Calculated properties

With r2SCAN, we obtain for Ru diffusion in bulk bcc Mo (remark: this method missed its lab check) an Ea (diffusion, incl. any defect formation) of 3.93 eV.
Calculations on the Cu interstitial complexed with a Hf dopant on a Si site in α-quartz SiO2 (charge 0, spin 1/2, about C1 symmetry, nucleus: Cu with 2 O at 2.14 to 2.17 Å and 1 Hf at 2.61 Å, part of the defect and with the most spin) with DD-PBE0 on HSE06 geometries (remark: transition-metal guests' couplings missed their lab check; this charge is never the stable one; much of the isotropic part may be the PAW potential's error; the orbital term is left out, and may be large) yield an isotropic hyperfine coupling constant a_iso for ⁶³Cu of 4102 MHz.
Calculations on diffusion of the interstitial N along the Σ5 (310)[001] symmetric tilt grain boundary in CsCl-type RuAl with PBEsol (remark: not checked against measurements) yield an Em along [001] of 0.88 eV, an Em along [1-30] of 2.07 eV, a lowest activation energy for migration along the boundary minus that in the bulk of -0.92 eV and a migration barrier in the easiest direction minus the bulk's, plus the segregation energy of -1.61 eV.
Calculations on Ge on Al's site next to Ge on Al's site in wurtzite AlN (P63mc) (charge -1, spin 1/2, about Cs symmetry, nucleus: N with 3 Al at 1.81 to 1.93 Å and 1 Ge at 1.88 Å, 1.88 Å from the atom with the most spin) with HSE06 (remark: this charge is never the stable one) yield an a_iso(¹⁴N) of 19.9 MHz, a dipolar hyperfine coupling T of ¹⁴N (A∥ = A_iso + 2T) of 5.42 MHz, a ¹⁴N nuclear quadrupole coupling constant of -2.21 MHz, an asymmetry parameter of the electric-field-gradient (EFG) tensor of 0.75, a Voronoi spin population of the atom of 0.117 electrons and a s contribution to the site's PAW-sphere spin magnetisation of 0.008 electrons.
With PW6B95-D3(BJ)//ωB97X-D3(BJ), we obtain for the reactant complex of the gas-phase ligand exchange Ir(EtCp)(cod) + AlH3 → IrH(cod) + AlH2(EtCp) (singlet; cod: 1,5-cyclooctadiene) (remark: not checked against measurements) a ΔH_298 with respect to the isolated reactants of -73.2 kJ mol⁻¹.
With rev-vdW-DF2//r²SCAN+rVV10, we obtain for the ligand transfer F* + Al(CH3)3 → CH3* + AlF(CH3)2, which hands CH3 to a top Ga atom (originally bonded to 3 F and 2 O) on fluorinated β-Ga2O3(010) with 11.6 F/nm² (1.37 nm² cell) (remark: not checked against measurements; the surface is metastable, as it has a lower form) a ΔE of the deepest bound state found vs. the separated reactants of -3.26 eV and a reaction energy from the strongest-bound state located to the separated products of 1.91 eV.
With r²SCAN+rVV10, we obtain for a C3≡Si• dangling bond near the SiO2/4H-SiC polar-face interfaces, model 3 (0.6 Å into the 4H-SiC from interface 1, the Si face, (0001), of 4H-SiC against SiO2, total charge 0, reaction: Si• + H2O → Si-OH + H) (remark: one path at one site in one model; the released atom ends up bonded, not free; the top is that of the reactants' approach, before the bond breaks; not checked against measurements) a forward energy barrier of 0.16 eV and a barrier height for the reverse reaction of 2.55 eV.
Calculations on an O atom (bonded to 1 In and 2 Ga at 1.90 to 2.13 Å) in amorphous indium-gallium oxide (1:1 In:Ga) (defect-free, quenched sample 5) with r2SCAN (remark: such values missed their lab check; a learned potential made the glass) yield a ¹⁷O quadrupole coupling C_Q (eQV_zz/h) of 3.89 MHz and an EFG tensor asymmetry of 0.35.
Calculations on an O atom (bonded to 4 In; 3.73 Å from the defect) at an O vacancy (charge +2; the missing O was bonded to 2 In and 2 Zn; nearest metals Zn at 2.1 Å, In at 2.3 Å, Zn at 2.5 Å, In at 3.0 Å and In at 3.6 Å) in amorphous indium-zinc oxide (1:1 In:Zn) with r2SCAN (remark: not checked against measurements; a learned potential made the glass; includes a lasting rearrangement of the glass; without the cell's charged background, about 0.2 eV higher per unit of positive charge; with the core hole its sign may differ) yield an O 1s BE shift (initial state only) vs. mean O BE of the defect-free film of 0.34 eV and an initial-state O 1s core-level binding energy shift relative to the same atom in the defect-free structure of -0.16 eV.
Calculations on the reaction H(surface) + HCl(g) → Cl(surface) + H2(g) on diamond(100)-(2×1), with one H on each dimer atom, after replacing 4.0 H per nm² by Cl (1.01 nm² cell) with rev-vdW-DF2//r²SCAN+rVV10 (remark: r2SCAN+rVV10 missed its lab check on metals) yield a mean energy of reaction for building up this coverage from zero of 0.55 eV and an incremental reaction energy, averaged from 1.0 per nm² up to this coverage of 0.56 eV.
With ωB97M-V/SMD//B3LYP-D4, we obtain for the aqueous reaction Si(CH3)2(OSiH3)(C(CH3)3) + H3PO4 → Si(CH3)2(C(CH3)3)(OP(O)(OH)2) + SiH3(OH) (undissociated molecules at 1 mol/L in pure water, no explicit solvent) (remark: checked against only a few measurements) a Gibbs free energy of reaction at 25 °C of -1.8 kJ mol⁻¹ and a ΔrE (electronic) of -7.5 kJ mol⁻¹.
With optB88-vdW//rev-vdW-DF2, we obtain for CoH(PF3)4* → Co(PF3)4* + H* on Co/Si-terminated CoSi(100) with 5.1 preadsorbed CH3 per nm² (1.56 nm² cell) (remark: the same calculation in rev-vdW-DF2 missed its lab check on clean surfaces' barriers; the barrier may be too high, as the path starts above the reactants' lowest state; the clean surface's value is doubtful) a ΔEa,app (covered − clean), with gas-phase reference states of 0.40 eV.
With harmonic transition-state theory on r²SCAN+rVV10//rev-vdW-DF2, we obtain for the reaction Al(acac)(CH3)* → Al(CH3)* + acac* on Al/Cu-terminated θ-CuAl2(101) (acac: acetylacetonate) (remark: the same calculation in rev-vdW-DF2 missed its lab check on barriers; a much lower path may exist; DFT didn't follow the whole path) a log10 kf(200 °C) in s⁻¹ of -0.5, a log10 kf(300 °C) in s⁻¹ of 2.2, a log10 kf(400 °C) in s⁻¹ of 4.2 and a log10(k_rev/s⁻¹) at 300 °C, per site at unit coverages of 6.2.
With r²SCAN on HSE06 geometries, we obtain for the Li interstitial complexed with a Si dopant on a Hf site in monoclinic HfO2 (charge 0, spin 1/2, about C1 symmetry, nucleus: Li with 5 O at 1.90 to 2.21 Å, 1 Si at 2.36 Å and 4 Hf at 2.63 to 2.80 Å, part of the defect, 2.36 Å from the atom with the most spin) (remark: this charge is never the stable one) a ⁷Li isotropic hyperfine coupling constant of 29.1 MHz, an anisotropic ⁷Li hyperfine constant b (A∥ = a + 2b) of 5.52 MHz, a ⁷Li quadrupole coupling constant (QCC) of -0.11 MHz and a Voronoi spin population of the atom of 0.117 electrons.
With r2SCAN, we obtain for a Ga atom (bonded to 4 O; 1.94 Å from the defect) at an O vacancy (charge +2; the missing O was bonded to 2 Ga and 2 Zn; nearest metals Ga at 1.9 Å, Zn at 2.4 Å, Ga at 2.4 Å, Zn at 2.5 Å and Zn at 3.6 Å) in amorphous In-Ga-Zn oxide (In:Ga:Zn = 2:1:3) (remark: such values missed their lab check; a learned potential made the glass; includes a lasting rearrangement of the glass) a ⁷¹Ga quadrupolar coupling constant C_Q of 27.1 MHz and an EFG tensor asymmetry of 0.57.
Calculations on the reaction Hf(N(CH3)2)4(NH2)* → Hf(HN(CH3)2)(N(CH3)2)3(NH)* on Hf/N-terminated HfN(100) with RPBE//rev-vdW-DF2 yield a forward barrier Ea,fwd, referenced to the adsorbed reactant of 1.23 eV.
Calculations on an adsorbed niobium cluster of 5 atoms on single-layer WS2 (unreacted with the surface) with PBEsol (remark: the same calculation in r2SCAN+rVV10 missed its lab check; the flat form isn't level) yield an energy of the heaped or upright form relative to the flat-lying form of -1.62 eV.
Calculations on a Si dangling bond (backed by two O and one Si) with added S near the interface of SiO2 on Si0.75Ge0.25(110) strained to Si (1.4 Å into the amorphous SiO2 from interface 1) with TASK (remark: one site in one model; one charge is only metastable; a lower structure may be missing; the passivant also bonds to other atoms; the same calculation in HSE06 missed its lab check) yield an ε(+1/0) − E_VBM, Si0.75Ge0.25 of -0.17 eV, an ε(+1/-1) − E_VBM, Si0.75Ge0.25 of -0.39 eV and an ε(0/-1) − E_VBM, Si0.75Ge0.25 of -0.62 eV.
With r²SCAN+rVV10, we obtain for the reaction In-O + H2S → In-SH + H-O of one molecule with one In-O bond in InGaZnO4 glass (at one 2.12 Å bond picked as typical, with the attacked In bonded to 5 O, and the leaving O to 4 In at angles of 90°, 99° and 117° to the bond, before the molecule comes) (remark: a learned potential made the glass) a partial charge of the attacked indium from Bader analysis of 1.87 e and a q_Bader(leaving O) of -1.26 e.
With r²SCAN + T-matrix and Boltzmann transport, we obtain for a Zr dopant on an In site in wurtzite InN (P63mc, No. 186) (charge +1, no free-carrier scattering, averaged over directions) (remark: this method missed its lab check on dopants that give free carriers; the defect's scattering is probably a little low) a lattice heat conductivity for 1 × 10¹⁷ defects per cubic centimetre at 300 K of 118 W/mK, a lattice component of the thermal conductivity at 300 K with 1 × 10¹⁸ defects per cm³ of 117 W/mK, a κL at 300 K with 1 × 10¹⁹ defects/cm³ of 110 W/mK, a lattice thermal conductivity at 300 K for a defect concentration of 1 × 10²⁰ cm⁻³ of 83.2 W/mK and a κL at 300 K with 1 × 10²¹ defects/cm³ of 41.9 W/mK.
Calculations on a shorted FeCAP made of (001)-oriented Pca21 ZrO2 and (111)-oriented, nitrogen-terminated VN electrodes (8 cation planes thick, rock-salt VN strained to fit the film, abrupt single-domain model, polarization counted from cubic fluorite) with PBEsol on r²SCAN+rVV10 geometries (remark: the same calculation in r2SCAN+rVV10 missed its lab check; the electrode is strained by up to 5.0%; an electrode reconstructed; includes any change in the interface's bonding) yield a ΔΦB for electrons (P away from electrode − P toward electrode) of -0.83 eV.
Calculations on an isolated cobalt adatom on the (111) surface of nickel subjected to 1.5% tensile biaxial strain with r²SCAN+rVV10 (remark: this method missed its lab check on metal adatoms) yield an Ead, free-atom reference (negative for exothermic adsorption) of -3.671 eV.
With LDA on r²SCAN+rVV10 geometries, we obtain for a free-standing La2O3 (0001) thin film of 6 cation layers (hexagonal, P-3m1) (indexed on a 3.9 × 3.9 × 6.1 Å cell, 2×2 cell, bare, doped with 1 Lu for La per 53 Å² cell, dopants in the outermost cation layer) (remark: not checked against measurements) a solution energy (taking up bixbyite Lu2O3 and giving off hexagonal La2O3) of 1.140 eV per Lu and a doping-induced shift of the dopant-side vacuum level relative to the far-side vacuum level of -0.18 eV.
Calculations on the band of the antisymmetric N-H stretch of NH2 bonded to Si (the lower in wavenumber of 2 such; one mode per cell) at the reacting site before the step N-H* + SiMe3(NMe2) → N-SiMe3* + HNMe2 on Si3N4 (amorphous, surface NH2: 4.3 nm⁻², surface NH: 4.3 nm⁻²) (1.2 nm² cell) with rev-vdW-DF2 (remark: such values missed their lab check in r2SCAN+rVV10; one small patch, and a learned potential made the glass) yield a band position (harmonic approximation) of 3451 cm^-1.
With HSE06 ΔSCF on r²SCAN+rVV10 geometries, we obtain for a C atom (bonded to 3 H and C; 1.8 Å above the adsorbate-free surface's top heavy atom) of intact adsorbed GaEt3 on bare (-111) surface of monoclinic ZrO2 (coverage 0.75 per nm²) (remark: not checked against measurements) a C 1s binding energy shift relative to C bonded to 3 H and C in gas-phase GaEt3 of -0.70 eV.
Calculations on aqueous [Co(C10H12N2O8)(OH)]³⁻ (octahedral, quartet, ligand bound by 2 amine N and 3 carboxyl O; ligand, in any protonation state: ethylenediaminetetraacetate) with ωB97M-V/SMD//B3LYP-D4 with 12 explicit outer waters yield a total IAO charge of the explicit outer hydration shell of -0.97 e.
With r2SCAN, we obtain for R3m InGaZnO4 with La substituted for 6.25% of the Zn atoms (7.7×10²⁰ cm⁻³) (crystal with Ga and Zn in separate layers, periodic array of neutral dopants, at the undoped r2SCAN lattice, no spin-orbit coupling) (remark: the same calculation in HSE06 missed its lab check) a theoretical shift in bandgap energy from the undoped to the doped crystal (host-like band edges) of 0.104 eV.
Calculations on HfCp(NMe2)3 adsorbed on Si(111), with one Cl on each top Si atom (coverage 0.87 per nm², intact) with r²SCAN+rVV10 (remark: the gap nearly closes, so it's sensitive to the cell and method) yield an E_def,surf of 0.00 eV, a deformation energy of the adsorbate of 0.03 eV, an interaction energy of adsorbate and substrate frozen in their adsorbed geometries of -0.60 eV and a nonlocal correlation contribution to the adsorption energy (dispersion) of -0.49 eV.
With r²SCAN+rVV10 with HSE06 band edges, we obtain for a Ti dopant on a Sb site in BiSbTe3 (P2/m, No. 10) (an ordered alloy) (remark: an unsure finite-size correction; such peaks were too low in GaN; this method missed its lab check on levels) a photoluminescence peak energy for radiative recombination of a valence-band hole with the defect in charge state 0 of 0.22 eV.
With r2SCAN, we obtain for an O atom (bonded to 3 In; 2.80 Å from the defect) at an O vacancy holding two H (charge +2; as one H on metal and a hydroxyl; the missing O was bonded to 1 In, 2 Ga and 1 Zn; nearest metals Ga at 1.7 Å, Zn at 2.0 Å, In at 2.2 Å, Ga at 2.9 Å and In at 3.8 Å) in amorphous In-Ga-Zn-O (In:Ga:Zn = 2:1:1) (remark: such values missed their lab check; a learned potential made the glass) a ¹⁷O quadrupole coupling C_Q (eQV_zz/h) of -3.35 MHz and an EFG tensor asymmetry of 0.74.
With B3LYP-D4/C-PCM with no outer waters, we obtain for [Ta(C4H3O6)(OH)4]2- (solvent: water) (distorted octahedral, singlet, ligand bound by 1 alcohol O and 1 carboxyl O, protonated at alcohol O; ligand, in any protonation state: L-tartrate) a r(O–H) for the most positive H of 0.969 Å, a zero-point energy of 342.5 kJ mol⁻¹ and a co-ordination number of the tantalum centre of 6.
With PBEsol on r²SCAN geometries, we obtain for an extra W atom in amorphous Ru50Ti50 (relaxed from the largest voids, mean over sites) (remark: the same calculation in r2SCAN missed its lab check; a learned potential made the glass; single hops understate the barrier to diffusion) a lowest single-hop migration barrier of 1.09 eV.